Task: estimate the HSEsol result for the Ti3AlO(1 1 0) surface (space group Cmcm) (8.7 Å film).
Answer: work function 3.50 eV

Task: estimate the r2SCAN+rVV10 result for the Ti3MoCo2Si3(0 1 0) surface (space group Amm2) (16.1 Å film).
Answer: work function 4.18 eV

Q: What does optB88-vdW give for a (110) film of Pt4Pd5Zn4 (about 14 Å thick (on the ordered crystal's own axes))?
A: The work function is 4.99 eV.

Q: What does r2SCAN meta-GGA give for the Hf4RuZn3(1 1 0) surface (space group P4/mmm) (9.2 Å film)?
A: The work function is 4.35 eV.

Task: estimate the HISS+SOC result for the La2ScGe2(1 0 0) surface (space group P4/mbm) (7.5 Å film).
Answer: work function 2.46 eV

Task: estimate the rev-vdW-DF2 result for the V4SnC2Se(11-20) surface (space group P-6m2) (4.6 Å film).
Answer: work function 4.46 eV

Task: estimate the r2SCAN meta-GGA result for the CaPd4P2(0 0 1) surface (space group P42/mnm) (3.7 Å film).
Answer: work function 3.92 eV

Task: estimate the GGA-PBEsol result for an In atom occupying a Ti lattice site (In_Ti) in a sheet of TiPtSe4 (1 in 6).
Answer: work function 5.34 eV

Q: What does DFT-LDA give for a 2D sheet of SnMoSe4 (space group Cm) (2 layers)?
A: The work function is 5.62 eV.

Task: estimate the GGA-PBEsol result for the BeSiSb2(1 1 0) surface (space group I-42d) (10.2 Å film) (remark: doubtful).
Answer: work function 4.70 eV

Q: What does DFT-LDA give for the Ga2BP3(0 1 0) surface (space group Cm) (5.4 Å film) (remark: doubtful)?
A: The work function is 5.74 eV.

Q: What does HSE06 hybrid DFT give for the PtNi2CuAl4(1 1 0) surface (space group P4mm) (4.1 Å film)?
A: The work function is 4.78 eV.

Q: What does GGA-PBEsol give for the Ni3ZnAl2(1 1 0) surface (space group P4/mmm) (6.1 Å film)?
A: The work function is 4.84 eV.

Q: What does GGA-PBEsol give for a (10-11) surface slab of Ti4Mo3 (about 11 Å thick ({433} on the underlying cubic axes), with Nb for the outermost Ti)?
A: The work function is 3.51 eV.

Q: What does GGA-PBEsol give for the ordered YTe0.5Se0.5(1 1 0) surface (space group P4mm) (11.6 Å film)?
A: The work function is 3.15 eV.

Task: estimate the GGA-PBEsol result for the SnCoGe(1 1 0) surface (space group F-43m) (10.4 Å film).
Answer: work function 4.58 eV

Task: estimate the r2SCAN+rVV10 result for the Ta2RuCoSi2(11-20) surface (space group R-3m) (7.8 Å film).
Answer: work function 4.58 eV

Q: What does HSE06 hybrid DFT give for the Ir2PdSn4(10-11) surface (space group R-3m) (3.6 Å film)?
A: The work function is 4.21 eV.

Task: estimate the GGA-PBEsol result for the TaRh4Al5(1 1 0) surface (space group P4/mmm) (8.3 Å film).
Answer: work function 4.72 eV

Q: What does r2SCAN meta-GGA give for a (001) surface slab of BaSnBi2 (about 9 Å thick (on the ordered crystal's own axes), with P for the outermost Bi) (remark: doubtful: the cells may differ in a second way, such as a distortion that only some of them made, so their differences needn't come from the stated change)?
A: The work function is 3.78 eV.

Task: estimate the DFT-LDA result for the (100) surface of BaNiGe (space group Pnma) (5.9 Å film).
Answer: work function 2.06 eV

Task: estimate the HSE06 hybrid DFT result for the (010) surface of WMoIrAg (space group Pmm2) (6.7 Å film).
Answer: work function 5.00 eV

Task: estimate the GGA-PBEsol result for a (101) surface slab of Ta3B2 (about 9 Å thick).
Answer: work function 4.02 eV

Q: What does HSE12s give for the (100) surface of TaWN (space group P4/nmm) (6.1 Å film)?
A: The work function is 3.74 eV.